First-principles data

amorphous In-Zn oxide (In:Zn = 2:1), Zn atom (bonded to 4 O; 3.90 Å from the defect) at interstitial H (charge +1; as a hydroxyl; nearest metals In at 2.6 Å, In at 2.6 Å, Zn at 2.7 Å, Zn at 2.8 Å and Zn at 3.0 Å) by LAK on r²SCAN geometries (remark: such values missed their lab check; a learned potential made the glass; includes a lasting rearrangement of the glass) -> ⁶⁷Zn NMR quadrupolar coupling parameter C_Q -21.8 MHz
amorphous In-Zn-O with In:Zn = 1:2, Zn atom (bonded to 4 O; 3.94 Å from the defect) at interstitial H (charge -1; as H on metal; nearest metals Zn at 1.6 Å, In at 1.9 Å, Zn at 2.7 Å, Zn at 2.8 Å and Zn at 2.8 Å) by r²SCAN (remark: such values missed their lab check; a learned potential made the glass; the structure isn't a minimum in HSE06; usually not the lowest form at this charge) -> ⁶⁷Zn NMR quadrupolar coupling parameter C_Q 25.7 MHz, electric field gradient asymmetry parameter 0.74
amorphous InGaZnO4 of low density (4.75 g/cm³), Zn atom (bonded to 4 O at 1.90 to 2.06 Å), defect-free, quenched sample 4 by HSE06 on r²SCAN geometries (remark: such values missed their lab check; a learned potential made the glass) -> ⁶⁷Zn NMR quadrupolar coupling parameter C_Q 35.9 MHz
amorphous In-Ga-Zn-O (In:Ga:Zn = 2:1:1), Zn atom (bonded to 4 O; 3.22 Å from the defect) at an O vacancy holding two H (charge +2; as one H on metal and a hydroxyl; the missing O was bonded to 2 In and 2 Zn; nearest metals Zn at 1.9 Å, In at 2.2 Å, In at 2.2 Å, Zn at 2.6 Å and Zn at 3.5 Å) by r²SCAN (remark: such values missed their lab check; a learned potential made the glass) -> ⁶⁷Zn NMR quadrupolar coupling parameter C_Q 14.1 MHz, electric field gradient asymmetry parameter 0.72
amorphous In-Ga-Zn oxide (In:Ga:Zn = 5:1:6), Zn atom (bonded to 5 O; 2.47 Å from the defect) at an O vacancy holding two H (charge +2; as one H on metal and a hydroxyl; the missing O was bonded to 2 In and 1 Ga; nearest metals Ga at 1.7 Å, In at 2.1 Å, Zn at 3.2 Å, In at 3.3 Å and Zn at 3.4 Å) by LAK on r²SCAN geometries (remark: such values missed their lab check; a learned potential made the glass) -> ⁶⁷Zn NMR quadrupolar coupling parameter C_Q -22.2 MHz
amorphous In-Ga-Zn oxide (In:Ga:Zn = 1:3:2), Zn atom (bonded to 4 O; 2.61 Å from the defect) at interstitial H (charge -1; as a hydroxyl; nearest metals Ga at 2.4 Å, Zn at 2.6 Å, In at 3.0 Å, Ga at 3.1 Å and Zn at 3.3 Å) by r²SCAN (remark: such values missed their lab check; a learned potential made the glass; metals trap two of the electrons, and in HSE06 such forms are almost never as stable as charge +1; includes a lasting rearrangement of the glass) -> ⁶⁷Zn NMR quadrupolar coupling parameter C_Q 14.6 MHz, electric field gradient asymmetry parameter 0.45
amorphous In-Ga-Zn-O (In:Ga:Zn = 1:1:4), Zn atom (bonded to 4 O and 1 H; to 4 O without the defect; 2.17 Å from the defect) at interstitial H (charge -1; as H on metal; nearest metals Zn at 1.7 Å, Zn at 1.8 Å, Zn at 2.2 Å, Zn at 2.7 Å and Zn at 2.9 Å) by LAK on r²SCAN geometries (remark: such values missed their lab check; a learned potential made the glass; usually not the lowest form at this charge) -> ⁶⁷Zn NMR quadrupolar coupling parameter C_Q 16.9 MHz
amorphous In-Ga-Zn oxide (In:Ga:Zn = 1:1:2), Zn atom (bonded to 5 O at 2.01 to 2.24 Å), defect-free, quenched sample 4 by r²SCAN with semicore states (remark: such values missed their lab check; a learned potential made the glass) -> ⁶⁷Zn NMR quadrupolar coupling parameter C_Q -8.5 MHz
amorphous In-Ga-Zn oxide (In:Ga:Zn = 1:3:6), Zn atom (bonded to 4 O; 3.72 Å from the defect) at interstitial H (charge -1; as a hydroxyl; nearest metals Zn at 2.4 Å, Zn at 2.5 Å, Zn at 2.6 Å, Ga at 2.6 Å and Zn at 3.0 Å) by HSE06 on r²SCAN geometries (remark: such values missed their lab check; a learned potential made the glass; metals trap two of the electrons, and in HSE06 such forms are almost never as stable as charge +1; includes a lasting rearrangement of the glass) -> ⁶⁷Zn NMR quadrupolar coupling parameter C_Q 23.3 MHz
amorphous In-Ga-Zn-O (In:Ga:Zn = 5:1:3), Zn atom (bonded to 4 O at 1.91 to 2.03 Å), defect-free, quenched sample 4 by r²SCAN with semicore states (remark: such values missed their lab check; a learned potential made the glass) -> ⁶⁷Zn NMR quadrupolar coupling parameter C_Q -18.2 MHz
amorphous In-Ga-Zn-O (In:Ga:Zn = 3:1:2), Zn atom (bonded to 4 O; 2.88 Å from the defect) at interstitial H (charge +1; as a hydroxyl; nearest metals In at 2.6 Å, In at 2.7 Å, In at 2.7 Å, Zn at 2.9 Å and Ga at 3.0 Å) by LAK on r²SCAN geometries (remark: such values missed their lab check; a learned potential made the glass; the structure isn't a minimum in HSE06) -> ⁶⁷Zn NMR quadrupolar coupling parameter C_Q 22.5 MHz
amorphous In-Zn oxide (In:Zn = 1:3), Zn atom (bonded to 4 O; 3.31 Å from the defect) at an O vacancy (charge 0; the missing O was bonded to 2 In and 2 Zn; nearest metals In at 1.4 Å, Zn at 2.1 Å, In at 2.7 Å, Zn at 3.2 Å and Zn at 3.3 Å) by LAK on r²SCAN geometries (remark: such values missed their lab check; a learned potential made the glass; includes a lasting rearrangement of the glass; the sign means little, as η is near 1) -> ⁶⁷Zn NMR quadrupolar coupling parameter C_Q -16.3 MHz
amorphous Ga-Zn-O with Ga:Zn = 2:1, Zn atom (bonded to 4 O at 1.90 to 1.99 Å), defect-free, quenched sample 1 by HSE06 on r²SCAN geometries (remark: such values missed their lab check; a learned potential made the glass) -> ⁶⁷Zn NMR quadrupolar coupling parameter C_Q 19.0 MHz
amorphous In-Ga-Zn oxide (In:Ga:Zn = 4:2:3), Zn atom (bonded to 5 O at 1.94 to 2.17 Å), defect-free, quenched sample 5 by r²SCAN with semicore states (remark: such values missed their lab check; a learned potential made the glass) -> ⁶⁷Zn NMR quadrupolar coupling parameter C_Q -10.5 MHz
amorphous Ga-Zn-O with Ga:Zn = 1:5, Zn atom (bonded to 3 O; to 4 O without the defect; 1.92 Å from the defect) at an O vacancy (charge 0; the missing O was bonded to 4 Zn; nearest metals Zn at 1.4 Å, Zn at 1.9 Å, Zn at 1.9 Å, Ga at 3.3 Å and Zn at 3.5 Å) by HSE06 on r²SCAN geometries (remark: such values missed their lab check; a learned potential made the glass) -> ⁶⁷Zn NMR quadrupolar coupling parameter C_Q 9.9 MHz
amorphous In-Ga-Zn-O (In:Ga:Zn = 1:2:1), Zn atom (neighbours O at 1.92, 1.94 and 2.01 Å; H at 1.67 Å; nearest metal Zn at 2.98 Å; 1.67 Å from the defect) at interstitial H (charge -1; as H on metal; nearest metals Zn at 1.7 Å, Ga at 1.9 Å, Zn at 2.6 Å, Ga at 2.9 Å and In at 3.0 Å) by HSE06 on r²SCAN geometries (remark: such values missed their lab check; a learned potential made the glass; usually not the lowest form at this charge; includes a lasting rearrangement of the glass; the sign means little, as η is near 1) -> ⁶⁷Zn NMR quadrupolar coupling parameter C_Q 19.1 MHz, electric field gradient asymmetry parameter 0.92